formula & space group & functional & remark & C44 [GPa] & VRH Poisson's ratio & aggregate compressional wave velocity VP [km/s] & transverse wave speed cT in a polycrystalline solid [km/s] & θD^el [K] \\
\hline
CaAgBiO₄ & I-4 & MACE-MPA-0 (machine-learned potential) & doubtful: the cell is unstable against strain in DFT & 8.28 & 0.408 & 2.931 & 1.154 & 139.7 \\